Simulation summary

## Cu5 La5 O13 [P4/m, No. 83]
DFT-r2SCAN results
C16: -12.6 GPa

## Ba1 P2 Si1 [C2/c, No. 15]
r2SCAN+rVV10 results
C44: 33.7 GPa
C55: 33.8 GPa
C66: 50.0 GPa
C15: 0.2 GPa
C25: 0.3 GPa
C35: 0.1 GPa

## Cu1 Hf1 Si1 [P4/nmm, No. 129]
DFT-r2SCAN results
C11: 273 GPa
C12: 108 GPa
C13: 103 GPa
C33: 290 GPa
C44: 103 GPa
C66: 140 GPa

## Al4 Ba2 In1 Zn3 [P-4m2, No. 115]
DFT-r2SCAN results
C11: 99.5 GPa
C12: 14.8 GPa
C13: 39.3 GPa
C33: 82.8 GPa
C44: 48.0 GPa
C66: 32.3 GPa

## In1 Pd1 Rh1 Zr1 [F-43m, No. 216]
DFT-r2SCAN results
C11: 186 GPa
C12: 156 GPa
C44: 66.3 GPa

## Ce1 Ga1 [Cmcm, No. 63]
DFT-r2SCAN results
C11: 79.9 GPa
C12: 32.3 GPa
C13: 22.1 GPa
C22: 85.7 GPa
C23: 22.7 GPa
C33: 94.8 GPa

## Al4 Ni3 Pt2 [C2/m, No. 12]
DFT-r2SCAN results
C44: 75.0 GPa
C55: 63.6 GPa
C66: 110 GPa
C15: 46.8 GPa
C25: -23.0 GPa
C35: -16.8 GPa

## C7H8CuIN2O [P-1, No. 2]
r2SCAN+rVV10 results
C44: 6.6 GPa
C55: 4.9 GPa
C66: 8.2 GPa
C14: 1.6 GPa
C15: -1.9 GPa
C16: -3.7 GPa

## TlPbAs3S6 [Fdd2]
DFT-r2SCAN results
C44: 7.1 GPa
C55: 8.8 GPa
C66: 14.8 GPa

## Cu2 Ge1 Hg1 Se3 Te1 [Cm, No. 8]
r2SCAN+rVV10 results
C44: 31.6 GPa
C55: 32.7 GPa
C66: 15.0 GPa
C15: -0.7 GPa
C25: -0.3 GPa
C35: -0.6 GPa

## Ca3 Cu1 Sn3 [C2/m, No. 12]
DFT-r2SCAN results
C44: 35.4 GPa
C55: 35.1 GPa
C66: 25.2 GPa
C15: 4.4 GPa
C25: 2.7 GPa
C35: -0.9 GPa

## Rh5 Ru1 Y6 [Cmmm, No. 65]
DFT-r2SCAN results
C11: 174 GPa
C12: 95.3 GPa
C13: 84.2 GPa
C22: 174 GPa
C23: 84.6 GPa
C33: 185 GPa